We ran r2SCAN+rVV10 on a Cl atom (in Cl4Ta; bonded to Ta, and to In of the surface) of reacted TaCl5 (split into Cl4Ta (on In and O) and Cl (on Ga)) on amorphous InGaZnO4 surface at a coverage of 6.9 OH per nm² (surface concentration Γ = 0.86 nm⁻²) (remark: one small patch, and a learned potential made the glass; the surface is metastable, as it has a lower form; other products may be lower) and found that its interatomic distance between bonded Cl and Ta atoms is 2.52 angstrom, its bond length between adsorbate Cl and surface In is 2.67 angstrom and its z coordinate relative to the highest non-hydrogen atom of the slab without adsorbate is 1.0 angstrom. We ran r2SCAN+rVV10 on a Cl atom (bonded to Ta, and to Ru of the surface; one of 2 alike) of intact adsorbed TaCl5 on bare Ru(0001) surface (surface concentration Γ = 0.99 nm⁻²) and found that its interatomic distance between bonded Cl and Ta atoms is 2.39 angstrom, its bond length between adsorbate Cl and surface Ru is 2.44 angstrom and its z coordinate relative to the highest non-hydrogen atom of the slab without adsorbate is 2.5 angstrom. We ran r2SCAN+rVV10 on a Cl atom (bonded to Ta of the surface; one of 4 alike) of reacted SiCl4 (split into Si (on N) and 4 × Cl (on Ta)) on clean, distorted cubic TaN(100) surface (surface concentration Γ = 0.65 nm⁻²) (remark: the thin slab distorts; the surface is metastable, as it has a lower form; other products may be lower) and found that its bond length between adsorbate Cl and surface Ta is 2.47 angstrom and its z coordinate relative to the highest non-hydrogen atom of the slab without adsorbate is 1.9 angstrom. We ran r2SCAN+rVV10 on a Cl atom (in Cl4Ta; bonded to Ta, and to Ru of the surface) of reacted TaCl5 (split into Cl4Ta (on Al and Ru) and Cl (on Al and Ru)) on clean RuAl(110) slab (surface concentration Γ = 1.00 nm⁻²) (remark: other products may be lower) and found that its interatomic distance between bonded Cl and Ta atoms is 2.41 angstrom, its bond length between adsorbate Cl and surface Ru is 2.43 angstrom and its z coordinate relative to the highest non-hydrogen atom of the slab without adsorbate is 2.6 angstrom.